Simulation summary

formula; symmetry; system; theory; remark; electron work function [eV]
(10-10) hexagonal NbCoP surface; P-62m; 15.6 Å film; hybrid DFT (HSE06); -; 3.71
(101) tetragonal MnAu4Ag surface; P4/mmm; 9.4 Å film; BEEF-vdW; not the ground state; 4.91
(110) monoclinic Fe4ZnGa surface; C2/m; 3.5 Å film; DFT (r2SCAN); -; 3.75
BaSrCuGe; -; (11-20) slab, about 9 Å thick (on the ordered crystal's own axes); SOGGA; -; 2.62
CrAl3; -; (0001) slab, about 9 Å thick, with Ga for the outermost Al; DFT (r2SCAN); doubtful; 4.37
(0001) trigonal Co2Ni3Cu surface; P-3m1; 6.1 Å film; DFT (r2SCAN); -; 4.73
(10-10) hexagonal Y2Zn6Ge3 surface; P-62m; 12.9 Å film; vdW-DF-cx; -; 3.53
monoclinic TaSnS4; C2/m; 2D form, 5 layers; HSE12; doubtful; 5.76
orthorhombic calcium ferrate(IV); -; (100) facet, 7.9 Å film; DFT (r2SCAN); -; 5.97
(10-11) rhombohedral Sr4HgPb2 surface; R-3m; 9.6 Å film; DFT-LDA; -; 3.07
(100) tetragonal SrMgAg5 surface; I-4m2; 10.8 Å film; MS-B86bl; -; 3.69
(10-10) hexagonal MgRh2 surface; P63/mmc; 4.4 Å film; HSE12; -; 4.07
Au4Ag5In; -; (100) slab, about 7 Å thick (on the ordered crystal's own axes); DFT (PBEsol); -; 4.47
CaRuO3 (calcium ruthenium trioxide); -; (001) slab, about 8 Å thick; hybrid DFT (HSE06); doubtful; 4.40
Mg4Pt2GaGe; -; (11-20) slab, about 11 Å thick (on the ordered crystal's own axes), with Hg for the outermost Mg; HISS; -; 4.61
(10-10) trigonal ScRu3Sn2 surface; P-3m1; 3.9 Å film; BEEF-vdW; -; 3.36
orthorhombic LaCoO3 (lanthanum cobaltate); Pnma; (001) facet, 8.1 Å film; DFT (r2SCAN); -; 5.09
Fe5Co6Al; -; (001) film, about 12 Å thick ({110} on the underlying cubic axes), with Ni for the outermost Co; DFT (r2SCAN); -; 4.87
AuAg4; -; (10-11) slab, about 10 Å thick ({733} on the underlying cubic axes); DFT (r2SCAN); -; 4.30
(10-10) hexagonal TiPo surface; P63/mmc; 9.7 Å film; DFT (PBEsol); -; 3.82
ZrAgAl; -; (001) slab, about 11 Å thick (on the ordered crystal's own axes), with Au for the outermost Ag; DFT (r2SCAN); -; 3.96
(11-20) hexagonal ZrCrAlC surface; P-6m2; 6.1 Å film; hybrid DFT (HSE06); doubtful; 3.20
(001) orthorhombic HfPdAu2 surface; Pmmn; 10.0 Å film; DFT-LDA; -; 4.93
(101) tetragonal NbNi4Al5 surface; P4/mmm; 8.4 Å film; DFT (PBEsol); -; 4.46
(100) tetragonal Ti2Ni2CuAl5 surface; P4/mbm; 4.3 Å film; HSE12; -; 4.20
Ti5ZnSb2; I4/mcm; (101) surface, 9.2 Å film; hybrid DFT (HSE06); -; 3.76
(001) orthorhombic V11Fe surface; Immm; 12.4 Å film; HISS; -; 5.04
(110) tetragonal V8Co surface; I4/mmm; 12.3 Å film; r2SCAN+rVV10; -; 5.02
TiPd5Cu2; I4/mmm; (100) surface, 7.9 Å film; DFT (r2SCAN); -; 4.61
(010) orthorhombic TiTaAl4 surface; Cmcm; 18.2 Å film; DFT (r2SCAN); -; 4.15
NbW; P4/nmm; (110) surface, 11.2 Å film; r2SCAN+SOC; -; 3.83
(11-20) rhombohedral Zr3NbN4 surface; R-3m; 4.8 Å film; DFT (PBEsol); -; 3.33